DFT results

formula; space group; case; functional; remark; result
AgCNSe; Pnnm, no. 58; +1.2% (010) biaxial strain; DFT-PBEsol; -; mean atomic volume 22 Å³/atom
Rh4InAl3; P4/mmm, no. 123; -1% (001) biaxial strain; DFT-r2SCAN; -; out-of-plane strain ε⊥ for the (001) orientation 1.737 %
HfZr4N5; I4/mmm; +2.4% biaxial strain in the (001) plane, other dimensions held; DFT-PBEsol; -; "density of states N(E) averaged over approximately EF ± 0.2 eV 0.343 states/eV per atom; E_strained − E_unstrained 26.37 meV/atom; mean in-plane normal stress in the tension-positive convention 14.30 GPa"
PuB12; Fm-3m, no. 225; -; PBEsol+D3(BJ)-ATM; -; mean atomic volume 8 Å³/atom
C4H5N3O5; P-1; -3.6% biaxial strain in the (001) plane; rVV10; doubtful; electron effective mass m* 5.46 m_e
Ti8Fe6IrPt; I4/mmm, no. 139; -3% (110) biaxial strain; DFT-PBEsol; -; calculated band gap 0.0 eV
CsCl-type SrTe; Pm-3m, no. 221; at a pressure of 3 GPa; TPSS; -; electron effective mass m* 0.36 m_e
WAlO4; I41/a, no. 88; -; DFT-PBEsol; -; calculated band gap 0.0 eV
BaAgCuBi2; P4/nmm; -; DFT (LDA); -; mean atomic volume 26 Å³/atom
TaCoSi; P-42m; -; TASK; -; "reflectance at 589 nm 46.65 %; n at 589 nm 4.663; extinction coefficient at 589 nm 1.702; extinction coefficient at 193 nm 2.758"
Ta2Re4W; C2/m, no. 12; -; DFT-PBEsol; -; formation energy -0.1 eV atom⁻¹
PuNi5; P6/mmm, no. 191; +0.5% (0001) biaxial strain; DFT-PBEsol; doubtful; net magnetic moment μ 0.5 μB per atom
Ca3Mn2CoRu3As6; F222, no. 22; -; DFT-PBEsol; -; net magnetic moment μ 0.2 μB per atom
NbCoCu4; F-43m, no. 216; -; DFT-r2SCAN; -; formation energy 0.1 eV atom⁻¹
C6H4FNO2; P1, no. 1; at a pressure of 2 GPa; rVV10; -; calculated band gap 2.9 eV
Li5HCl4; I4/mmm, no. 139; -; PET-MAD-S 1.6 (machine-learned potential); -; formation energy -1.7 eV atom⁻¹